Computed values

## V4Fe4Bi3Sb (space group No. 215)
DFT-PBEsol results
shear modulus (VRH average): 32.35 GPa
VRH Young's modulus: 90.97 GPa
highest phonon frequency at q = 0 for the cell used in the calculation: 315.4 1/cm
formation energy referenced to the F-43m phases of VFeSb and VFeBi: 3.315 meV atom⁻¹
VRH Poisson's ratio: 0.406
longitudinal sound velocity vl (polycrystalline): 4.550 km s⁻¹

## Zn4SSeTe2 (space group Amm2)
DFT-PBE results
shear modulus (VRH average): 25.05 GPa
VRH Young's modulus: 64.60 GPa

## Hf4Al2CN (space group No. 164)
PET-OMat-S (machine-learned potential) results
shear modulus (VRH average): 94.36 GPa
VRH Young's modulus: 231.6 GPa
c11: 264.0 GPa
c12: 66.55 GPa
c13: 90.97 GPa
c33: 249.0 GPa

## CdSe (space group No. 225)
MACE-MPA-0 (machine-learned potential) results
shear modulus (VRH average): 26.28 GPa
VRH Young's modulus: 68.32 GPa
c11: 97.03 GPa
c12: 36.89 GPa
c44: 24.01 GPa
VRH Poisson's ratio: 0.300
experiment: CdSe (P63mc): shear modulus 15.3 GPa, Young's modulus 50 GPa, Poisson's ratio 0.37

## KLiSnN2 (space group P-4m2)
PET-OMat-S (machine-learned potential) results
shear modulus (VRH average): 21.27 GPa
VRH Young's modulus: 56.16 GPa
c11: 120.9 GPa
c12: 32.35 GPa
c13: 23.94 GPa
c33: 78.39 GPa

## ordered Hg0.75Zn0.25Se0.5Te0.5 (space group No. 8)
Stillinger-Weber (force field) results
shear modulus (VRH average): 17.98 GPa
VRH Young's modulus: 48.21 GPa
VRH Poisson's ratio: 0.341
longitudinal sound velocity vl (polycrystalline): 3.122 km s⁻¹
transverse elastic wave velocity in the polycrystal: 1.534 km s⁻¹
ΘD (elastic): 166.2 K

## Co4MnW3P4 (space group No. 6)
MACE-MPA-0 (machine-learned potential) results
shear modulus (VRH average): 107.5 GPa
VRH Young's modulus: 275.9 GPa
highest phonon frequency at q = 0 for the cell used in the calculation: 410.0 1/cm
formation energy referenced to the Pnma phases of CoWP and CoMnP: 7.730 meV atom⁻¹

## VMnN (space group No. 109)
PET-OMat-S (machine-learned potential) results
shear modulus (VRH average): 77.14 GPa
VRH Young's modulus: 187.0 GPa
c11: 354.3 GPa
c12: 63.23 GPa
c13: 32.31 GPa
c33: 129.8 GPa

## ScAlO3 (space group No. 161)
DFT-PBEsol results
shear modulus (VRH average): 103.3 GPa
VRH Young's modulus: 262.3 GPa
c11: 382.5 GPa
c12: 177.4 GPa
experiment: ScAlO3 (perovskite, Pnma): shear modulus 140 GPa (isotropic aggregate)

## Ca3Ag3AsP2 (space group P-62m)
PET-MAD-S 1.6 (machine-learned potential) results
shear modulus (VRH average): 41.73 GPa
VRH Young's modulus: 104.1 GPa
c11: 119.6 GPa
c12: 39.67 GPa
c13: 43.42 GPa
c33: 128.0 GPa

## ordered Al0.75Ga0.25Sb (space group No. 215)
DFT-PBE results
shear modulus (VRH average): 29.00 GPa
VRH Young's modulus: 72.56 GPa
formation energy referenced to the F-43m phases of GaSb and AlSb: 2.577 meV atom⁻¹
VRH Poisson's ratio: 0.251
hardness (Vickers, empirical estimate): 4.380 GPa
longitudinal sound velocity vl (polycrystalline): 4.461 km s⁻¹

## ordered Hg0.5Zn0.5Se0.5Te0.5 (space group No. 160)
DFT-PBE results
remark: doubtful
shear modulus (VRH average): 15.66 GPa
VRH Young's modulus: 41.82 GPa
c11: 65.33 GPa
c12: 33.80 GPa
c13: 26.30 GPa
c33: 76.73 GPa

## Mg4CoO5 (space group No. 166)
MACE-MPA-0 (machine-learned potential) results
shear modulus (VRH average): 101.4 GPa
VRH Young's modulus: 250.4 GPa
c11: 307.1 GPa
c12: 92.76 GPa
c13: 74.69 GPa
c33: 318.9 GPa

## ordered Zn0.5Cd0.5O (space group No. 115)
DFT-PBE results
remark: doubtful
shear modulus (VRH average): 26.57 GPa
VRH Young's modulus: 73.72 GPa
VRH Poisson's ratio: 0.387
longitudinal sound velocity vl (polycrystalline): 4.888 km s⁻¹
transverse elastic wave velocity in the polycrystal: 2.098 km s⁻¹
ΘD (elastic): 290.0 K

## Cs2Ga2Te3S (space group P1)
PET-OMat-S+D3(BJ) (machine-learned potential) results
shear modulus (VRH average): 4.97 GPa
VRH Young's modulus: 13.00 GPa
highest phonon frequency at q = 0 for the cell used in the calculation: 330.6 1/cm
formation energy referenced to the C2/c phases of CsGaS2 and CsGaTe2: 12.08 meV atom⁻¹
VRH Poisson's ratio: 0.307
longitudinal sound velocity vl (polycrystalline): 1.993 km s⁻¹

## In2AlGaO6 (space group Pm)
DFT-PBE results
shear modulus (VRH average): 77.89 GPa
VRH Young's modulus: 203.4 GPa
highest phonon frequency at q = 0 for the cell used in the calculation: 627.9 1/cm
formation energy referenced to the R3m phases of InAlO3 and InGaO3: 0.252 meV atom⁻¹
VRH Poisson's ratio: 0.306
longitudinal sound velocity vl (polycrystalline): 6.789 km s⁻¹

## Mo2WO9 (space group No. 65)
SevenNet-l3i5 (machine-learned potential) results
shear modulus (VRH average): 93.80 GPa
VRH Young's modulus: 232.5 GPa
highest phonon frequency at q = 0 for the cell used in the calculation: 953.1 1/cm

## Al12As9Sb2P (space group No. 6)
PET-MAD-S 1.6 (machine-learned potential) results
shear modulus (VRH average): 38.20 GPa
VRH Young's modulus: 95.76 GPa
highest phonon frequency at q = 0 for the cell used in the calculation: 398.7 1/cm
formation energy referenced to the Pmm2 phases of Al4As3Sb and Al4As3P: 5.842 meV atom⁻¹

## ordered Cd0.25Mg0.75O (space group No. 6)
MACE-MPA-0 (machine-learned potential) results
shear modulus (VRH average): 35.37 GPa
VRH Young's modulus: 94.63 GPa
highest phonon frequency at q = 0 for the cell used in the calculation: 544.9 1/cm
VRH Poisson's ratio: 0.338
longitudinal sound velocity vl (polycrystalline): 6.080 km s⁻¹
transverse elastic wave velocity in the polycrystal: 3.009 km s⁻¹

## TiGeO4 (space group No. 65)
rigid-ion Morse (force field) results
shear modulus (VRH average): 146.4 GPa
VRH Young's modulus: 368.2 GPa

## rock-salt CdS (space group No. 225)
DFT-PBE results
shear modulus (VRH average): 33.42 GPa
VRH Young's modulus: 86.82 GPa
c11: 118.0 GPa
c12: 48.87 GPa
c44: 32.70 GPa
VRH Poisson's ratio: 0.299
experiment: CdS (P63mc): Young's modulus 45 GPa; CdS (hexagonal, P63mc): shear modulus 15 GPa (293 K, polycrystal average from single-crystal data), Poisson's ratio 0.38 (293 K, polycrystal average from single-crystal data)

## ordered Zr0.5Ti0.5S2 (space group No. 18)
SevenNet-l3i5 (machine-learned potential) results
shear modulus (VRH average): 32.69 GPa
VRH Young's modulus: 85.44 GPa

## Ta4NbVN6 (space group P-6)
PET-OMAD-S (machine-learned potential) results
shear modulus (VRH average): 170.8 GPa
VRH Young's modulus: 427.8 GPa
c11: 477.4 GPa
c12: 213.4 GPa
c13: 147.6 GPa
c33: 624.8 GPa

## Al4GeO8 (space group No. 12)
SevenNet-0 (machine-learned potential) results
shear modulus (VRH average): 88.22 GPa
VRH Young's modulus: 224.5 GPa
VRH Poisson's ratio: 0.273
longitudinal sound velocity vl (polycrystalline): 8.547 km s⁻¹
transverse elastic wave velocity in the polycrystal: 4.779 km s⁻¹
ΘD (elastic): 730.2 K

## RbAlGeO4 (space group P63)
MACE-MPA-0 (machine-learned potential) results
shear modulus (VRH average): 33.56 GPa
VRH Young's modulus: 84.31 GPa
c11: 90.10 GPa
c12: 30.65 GPa
c13: 32.13 GPa
c33: 168.0 GPa

## ordered In0.8Ga0.2Sb (space group No. 44)
PET-OMAD-S (machine-learned potential) results
shear modulus (VRH average): 20.47 GPa
VRH Young's modulus: 52.70 GPa
highest phonon frequency at q = 0 for the cell used in the calculation: 197.3 1/cm

## Ga2TeSe (space group P-6m2)
PBE+D3(BJ) results
shear modulus (VRH average): 17.53 GPa
VRH Young's modulus: 43.67 GPa
c11: 80.25 GPa
c12: 20.54 GPa
c13: 10.28 GPa
c33: 36.61 GPa

## ZnCdSe2 (space group P-4m2)
DFT (LDA) results
shear modulus (VRH average): 16.20 GPa
VRH Young's modulus: 41.36 GPa

## ordered In0.5Al0.5Sb0.25P0.25As0.5 (space group No. 6)
DFT-PBE results
shear modulus (VRH average): 30.59 GPa
VRH Young's modulus: 77.41 GPa
highest phonon frequency at q = 0 for the cell used in the calculation: 384.9 1/cm
formation energy referenced to the Pmn21 phases of InAlPAs and InAlSbAs: 15.22 meV atom⁻¹
VRH Poisson's ratio: 0.265
hardness (Vickers, empirical estimate): 4.619 GPa

## Fe3Ni2 (space group No. 12)
SevenNet-0 (machine-learned potential) results
shear modulus (VRH average): 50.00 GPa
VRH Young's modulus: 133.4 GPa
VRH Poisson's ratio: 0.334
longitudinal sound velocity vl (polycrystalline): 4.903 km s⁻¹
transverse elastic wave velocity in the polycrystal: 2.449 km s⁻¹
ΘD (elastic): 364.0 K
experiment: Fe0.60Ni0.40 (alloy, Fm-3m): shear modulus 72 GPa (paramagnetic-state modulus)

## Zn4Sn4SbP7 (space group P1)
MACE-MPA-0+D3(BJ) (machine-learned potential) results
shear modulus (VRH average): 30.23 GPa
VRH Young's modulus: 79.88 GPa
highest phonon frequency at q = 0 for the cell used in the calculation: 338.7 1/cm
formation energy referenced to the I-42d phases of ZnSnSb2 and ZnSnP2: 19.29 meV atom⁻¹
VRH Poisson's ratio: 0.321
longitudinal sound velocity vl (polycrystalline): 4.916 km s⁻¹

## CoCu (space group P2/m)
PET-OMat-S (machine-learned potential) results
shear modulus (VRH average): 66.60 GPa
VRH Young's modulus: 176.6 GPa